Computed values

Formula  Symmetry  Case  Functional  Proportion of tellurium p states at the top of the valence band of a free-standing single layer [%]  Bi s contribution to the monolayer conduction band minimum [%]  Relative Bi-p weight at the conduction band edge of the isolated layer [%]  Cl s contribution to the monolayer conduction band minimum [%]  Relative Cl-p weight at the conduction band edge of the isolated layer [%]  Te s contribution to the monolayer conduction band minimum [%]
bismuth tellurochloride  P63mc, hexagonal  orbitals: Bi Cl Te  r²SCAN+D4  58  1  70  3  1  10